When Hg2TeS (P-4m2) is calculated with r2SCAN+rVV10, the density of states at the Fermi energy is 0.008 per eV per atom. When Pt5InAs (P4/mmm) is calculated with r²SCAN, the density of states at the Fermi energy is 0.14 per eV per atom. We ran r²SCAN on SrCoGe2 (R-3m) and found that its density of states at the Fermi energy is 0.56 per eV per atom. When SrCa3Zn8 (R3m) is calculated with r²SCAN, the density of states at the Fermi energy is 0.53 per eV per atom. When Ti4GaP (P4/mcc) is calculated with r²SCAN, the density of states at the Fermi energy is 0.47 per eV per atom. When Ca2Zn4InGa3 (P-4m2) is calculated with r²SCAN, the density of states at the Fermi energy is 0.33 per eV per atom. When CuZnGaF6 (P-31c) is calculated with r²SCAN, the density of states at the Fermi energy is 0.048 per eV per atom. When BaPd2Sb (Pmmn) is calculated with r2SCAN+rVV10, the density of states at the Fermi energy is 0.43 per eV per atom. We ran r²SCAN on La5Mg8Ge8 (C2/m) and found that its density of states at the Fermi energy is 0.26 per eV per atom. When BaLaRh4 (F-43m) is calculated with r²SCAN, the density of states at the Fermi energy is 0.74 per eV per atom. When TaMn4Zn (F-43m) is calculated with r²SCAN, the density of states at the Fermi energy is 0.53 per eV per atom. We ran r²SCAN on Ti8Sn2Bi (C2/m) and found that its density of states at the Fermi energy is 0.69 per eV per atom. When MgCu4Sn (F-43m) is calculated with r²SCAN, the density of states at the Fermi energy is 0.14 per eV per atom. When Rb2LaThS4 (P2/m) is calculated with r2SCAN+rVV10, the density of states at the Fermi energy is 0.53 per eV per atom. When LaIr5Si2 (Immm) is calculated with r²SCAN, the density of states at the Fermi energy is 0.66 per eV per atom. When BaYTe2 (R3m) is calculated with r2SCAN+rVV10, the density of states at the Fermi energy is 0.67 per eV per atom. When Sr3Zn2Ga4 (C2/m) is calculated with r²SCAN, the density of states at the Fermi energy is 0.60 per eV per atom. We ran r2SCAN+rVV10 on Y4SnS2 (Cmcm) and found that its density of states at the Fermi energy is 0.71 per eV per atom. When CeRu2B2 (Fddd) is calculated with r²SCAN, the density of states at the Fermi energy is 0.83 per eV per atom. We ran r²SCAN on Sr2Pd3GeSb4 (P-4m2) and found that its density of states at the Fermi energy is 0.34 per eV per atom. When Ba3Sr2InAl5 (P-6m2) is calculated with r²SCAN, the density of states at the Fermi energy is 0.52 per eV per atom. We ran r²SCAN on Rb2AgPdF6 (Fm-3m) and found that its density of states at the Fermi energy is 0.14 per eV per atom. We ran r²SCAN on MnPd4Au2 (P1) and found that its density of states at the Fermi energy is 0.36 per eV per atom. When Ag2Au3S3 (C2) is calculated with r2SCAN+rVV10, the density of states at the Fermi energy is 0.49 per eV per atom.